DFT results

[PET-OMAD-S (machine-learned potential)] Nb8In (100) surface [I4/mmm], thickness t = 19.7 Å: γ_surf = 2.49 J m-2
[r2SCAN] Ti4Co5Cu [P4/mmm], (110) surface, 8.4 Å film: γ_surf = 2.02 J m-2
[r2SCAN] RuIr2Si2 [P-3m1], (10-11) surface, 11.4 Å film: γ_surf = 2.16 J m-2
[HSE06] Hf6In2S (111) surface [Fm-3m], thickness t = 10.5 Å (remark: doubtful: it includes the strain energy of another functional's geometry): γ_surf = 2.09 J m-2
[r2SCAN] ZrGe3 [Cmcm], (001) surface, 5.7 Å film: γ_surf = 1.14 J m-2
[r2SCAN] Nb5Pd4As4 [I4/m], (110) surface, 22.2 Å film: γ_surf = 1.43 J m-2
[HSE03] Pd6CuAl2 (001) surface [Fmmm], thickness t = 18.2 Å (remark: doubtful: it includes the strain energy of another functional's geometry): γ_surf = 1.51 J m-2
[SevenNet-0 (machine-learned potential)] Fe3CoNi [P4mm], (110) surface, 6.9 Å film: γ_surf = 1.96 J m-2
[PBEsol] LaRh4Ge2 (001) surface [P42/mnm], thickness t = 9.7 Å: γ_surf = 2.04 J m-2
[PET-OMat-S (machine-learned potential)] MgScIrNi (110) surface [F-43m], thickness t = 6.6 Å: γ_surf = 1.47 J m-2
[optB88-vdW] Sr3SeTe2 [Immm], (001) surface, 6.9 Å film (remark: doubtful: it includes the strain energy of another functional's geometry): γ_surf = 0.80 J m-2
[r2SCAN] LiMnF4 (010) surface [P21/c], thickness t = 11.6 Å: γ_surf = 0.48 J m-2